Formula, Space group, Case, Method, Remark, Result
Al5NAs3Sb, P1, "Bi substituting for Sb, 1 in 4", DFT (PBEsol), -, calculated electronic gap between occupied and empty levels 0.000 eV
ZrRh3B, Pm-3m, -, hybrid DFT (HSE06), -, calculated electronic gap between occupied and empty levels 0.073 eV
PbSb2O6-type MnO₆Sb₂, -, "Bi substituting for Sb, x_Bi = 25%", LDA+SOC, -, calculated electronic gap between occupied and empty levels 0.000 eV
ilmenite O₃SnZn, -, "Pt substituting for Zn, substituted fraction x = 1/8", optB88-vdW, -, calculated electronic gap between occupied and empty levels 0.219 eV
AlIn₂O₆V, R3, "neutral vacancy on the In sublattice (site 2 of 2), 40-atom simulation cell", DFT (r2SCAN), -, calculated electronic gap between occupied and empty levels 0.293 eV
Br₂Sr₂Te, R3̄m, "neutral H interstitial, 35-atom simulation cell", HSE06+D3(BJ), -, calculated electronic gap between occupied and empty levels 1.818 eV; total spin magnetic moment of the cell 1 μ_B; largest local magnetic moment (spin contribution) 0.279 μ_B
cubic InN, -, -, LAK, -, calculated electronic gap between occupied and empty levels 0.199 eV
HfS₇SeSn₃, R3m, "neutral Sn self-interstitial, 24-atom simulation cell", r2SCAN+D3(BJ)+SOC, -, calculated electronic gap between occupied and empty levels 0.000 eV
monoclinic InO₄V, C2/m, "Mn substituting for In (site 2 of 2), substituted fraction x = 1/4", RS-DDH, -, calculated electronic gap between occupied and empty levels 3.335 eV; total spin magnetic moment of the cell 4 μ_B; largest local magnetic moment (spin contribution) 3.520 μ_B
Hg2SeTe, P-4m2, "Cl substituting for Te, 25% Cl", r2SCAN+rVV10, -, calculated electronic gap between occupied and empty levels 0.000 eV
AlGa₂In₃N₆, R3, "Cd substituting for Ga (site 1 of 2), substituted fraction x = 1/4", DD-r2SCANH, -, calculated electronic gap between occupied and empty levels 0.000 eV
ordered In₀.₆Ga₀.₄Sb, F222, "Ge substituting for Sb (site 3 of 3), substituted fraction x = 1/15", DFT (r2SCAN), -, calculated electronic gap between occupied and empty levels 0.000 eV
AsLaS, Pnma, "Te substituting for S, substituted fraction x = 1/8", HISS, -, calculated electronic gap between occupied and empty levels 0.095 eV
Ag4InBi, F-43m, "Al substituting for In, 1 in 4", hybrid DFT (HSE06), -, calculated electronic gap between occupied and empty levels 0.000 eV
GaO₈RuSr₄, Cmmm, "neutral vacancy on the O sublattice (next to 1 Ga), 28-atom simulation cell", HSE12s, not the ground state, calculated electronic gap between occupied and empty levels 2.098 eV; total spin magnetic moment of the cell 4 μ_B; largest local magnetic moment (spin contribution) 1.348 μ_B
AuClO, R3̄, "H substituting for O, substituted fraction x = 1/12", DFT (r2SCAN), -, calculated electronic gap between occupied and empty levels 0.436 eV
ordered Cd₀.₆₂₅Zn₀.₃₇₅Se₀.₇₅Te₀.₂₅, R3m, "neutral Te self-interstitial, 48-atom simulation cell", DFT (PBEsol), -, calculated electronic gap between occupied and empty levels 0.058 eV
Hg4Zn3Se2Te5, Cm, "Li substituting for Hg (site 3 of 4), 1 in 12", DFT (r2SCAN), -, calculated electronic gap between occupied and empty levels 0.000 eV
GaIn₂P₃, P2₁, "neutral P self-interstitial, 24-atom simulation cell", rMS-RPBEl, -, calculated electronic gap between occupied and empty levels 0.000 eV
La6SiGe2Se3, P-1, -, r2SCAN+rVV10, -, calculated electronic gap between occupied and empty levels 0.000 eV
Al6P2As3Sb, Pmm2, "neutral Al vacancy (site 6 of 6), 24-atom cell", DD-RSH-CAM, "doubtful: the moment doesn't fit the electron count, so bands are partly filled on this k-mesh", calculated electronic gap between occupied and empty levels 0.000 eV; total spin magnetic moment of the cell 0.750 μ_B; largest local magnetic moment (spin contribution) 0.095 μ_B
sinoite (N₂OSi₂), -, "Mo substituting for Si, substituted fraction x = 1/24", DFT (PBEsol), -, calculated electronic gap between occupied and empty levels 0.971 eV
SrPbHf2O6, Imm2, "neutral O vacancy (site 2 of 3), 30-atom cell", ωB97X, -, calculated electronic gap between occupied and empty levels 6.501 eV
Ge₂SnTe₃, Cm, -, DFT (PBEsol), -, calculated electronic gap between occupied and empty levels 0.158 eV; calculated largest energy gap near the Fermi level 0.360 eV
ordered Sn₀.₄₃₇₅Ge₀.₅₆₂₅, P1, -, DFT (PBEsol), -, calculated electronic gap between occupied and empty levels 0.000 eV
laitakarite (Bi₄Se₃), -, -, TM, -, calculated electronic gap between occupied and empty levels 0.000 eV
Cu₂Sb₄Sr₃Zn₂, P3̄m1, "Hg substituting for Zn, substituted fraction x = 1/6", hybrid DFT (HSE06), -, calculated electronic gap between occupied and empty levels 0.000 eV
CdPb₂STe₂, P3̄m1, "neutral Pb-on-Te antisite, 24-atom simulation cell", hybrid DFT (HSE06), -, calculated electronic gap between occupied and empty levels 0.000 eV
Ca₃OSi, Imma, "Ti substituting for Ca (11-fold site), x_Ti = 8.33%", PBE0-1/3, "doubtful: the moment doesn't fit the electron count, so bands are partly filled on this k-mesh", calculated electronic gap between occupied and empty levels 0.000 eV; total spin magnetic moment of the cell 1 μ_B; largest local magnetic moment (spin contribution) 0.950 μ_B
InGaAl3As5, Cm, "neutral As vacancy (site 4 of 5), 30-atom cell", RS-DDH, -, calculated electronic gap between occupied and empty levels 0.000 eV
ordered InAs₀.₅Sb₀.₅, Pm, "Sn substituting for Sb (site 3 of 3), substituted fraction x = 1/6", DFT (LDA), -, calculated electronic gap between occupied and empty levels 0.000 eV
InGaAsSb, P-4m2, "Sn substituting for As (next to 4 Ga), 1 in 8", hybrid DFT (HSE06), -, calculated electronic gap between occupied and empty levels 0.000 eV